Within MACE-MPA-0 (machine-learned potential), Si2CGe [P3m1] (remark: doubtful: it relaxed to a cell whose proportions differ from the given one's by over 8%) is found to have a volume per atom of 14.7 A^3/atom.